Computed values

Q: What does HISS give for an O vacancy with 2 Cl added, near the interface between amorphous SiO2 and the amorphous InGaZnO4 beneath it (model 2) (0.5 Å into the amorphous InGaZnO4 from interface 1) (remark: one site in one model; includes a wider rearrangement of the stack; a lower structure may be missing; not checked against measurements)?
A: The passivation energy with respect to molecular Cl2 for EF at midgap of amorphous InGaZnO4 (exothermic < 0) is -1.04 eV and the passivation energy by reaction with 2 HCl molecules and release of H2, negative if exothermic, Fermi level at midgap of amorphous InGaZnO4 is 1.00 eV.

Task: estimate the DFT (r2SCAN) result for a Si dangling bond (backed by three Si, a centre of the Pb family) with added Cl near the interface of SiO2 on (001) silicon (model 3) (0.9 Å into the Si from interface 1) (remark: one site in one model; the site was built around H, so may be tight; a lower structure may be missing; not checked against measurements).
Answer: passivation reaction energy referenced to molecular Cl2 (EF at Si mid-gap, negative = exothermic) -2.67 eV and defect passivation energy with HCl as the reactant and 1/2 H2 as the byproduct (Fermi energy at the center of the silicon bandgap, negative if exothermic) -1.70 eV

Q: What does DFT (r2SCAN) give for a dangling bond on a Ge atom back-bonded to three Ge atoms, with Cl added, near the interface between Al2O3 and Ge(001) (0.5 Å into the Ge from interface 2, the lower (001) face of Ge against Al2O3) (remark: one site in one model; the site was built around H, so may be tight; a lower structure may be missing; not checked against measurements)?
A: The passivation reaction energy referenced to molecular Cl2 (EF at Ge mid-gap, negative = exothermic) is -1.19 eV and the defect passivation energy with HCl as the reactant and 1/2 H2 as the byproduct (Fermi energy at the center of the germanium bandgap, negative if exothermic) is -0.22 eV.